With DFT-r2SCAN, we obtain for Na2Sn(C2O4)2 (space group C2/c, no. 15) a Vzz(Na) of -0.86 ×10²¹ V/m², a ηQ(Na) of 0.66, a modulus of the sodium nuclear quadrupole coupling e²Qq/h of 2.15 MHz, a highest ν_NQR(Na) of 1.15 MHz, a Vzz(Sn) of -21.4 ×10²¹ V/m² and a ηQ(Sn) of 0.51.

Calculations on C12H18Cl4N4Zn (space group P-1, no. 2) with DFT-HSE06 yield a calculated direct band gap of 4.08 eV and a calculated fundamental gap including spin–orbit effects of 3.99 eV.

Calculations on AgInSeS (space group Cc, no. 9) with r²SCAN+rVV10 yield a modulus of hydrostatic compression of 51.1 GPa.

Calculations on CdMoO2(PO4) (space group P21/c, no. 14) with r²SCAN+U yield a heat of formation of -2.1 eV/atom.